Computed values

C-type scandium sesquioxide, interstitial H atom next to a N substitutional on O, charge state 0 by r²SCAN => Bader charge of Sc (one atom 2.1 Å from the defect's centre) 2.03 e, Bader charge of Sc (mean over 2 atoms 2.2 Å from the defect's centre) 2.04 e, Bader charge of O (one atom 2.3 Å from the defect's centre) -1.39 e, Bader charge of O (one atom 2.7 Å from the defect's centre) -1.39 e, Bader charge of Sc (one atom 2.7 Å from the defect's centre) 2.07 e, Bader charge of O (mean over 2 atoms 2.8 Å from the defect's centre) -1.38 e